Calculated properties

Calculations on FeZnNa$_2$F$_6$ in No. 38 (2 + 2 superlattice) with WC (remark: doubtful: it includes the strain energy of another functional's geometry) yield a formation energy of -2.6 eV per atom. Calculations on NbAs (niobium monoarsenide) in No. 109 with DFT-r2SCAN yield a formation energy of -0.8 eV per atom. With r2SCAN-L, we obtain for a nanosheet of AlGaSeS (two layers, turned 180°, Se over Se) (remark: doubtful) an ionization energy of 5.1 eV. Calculations on NiIrSc$_2$ in No. 225 with DFT-HSE06 yield a calculated band gap of 0.0 eV. With TPSS, we obtain for AlGaTe3 in Imm2 (1 + 1 superlattice) an electron effective mass of 0.35 electron masses. With DFT (LDA), we obtain for TiZrBa$_2$O$_6$ in No. 99 (2 + 2 superlattice) an electron effective mass of 0.64 electron masses. With DFT-r2SCAN, we obtain for Ni$_2$C in No. 194 a calculated band gap of 0.0 eV. With TM, we obtain for CdCrHf$_2$ in No. 123 a density of states within about 0.4 eV of the Fermi level of 0.974 states/eV per atom.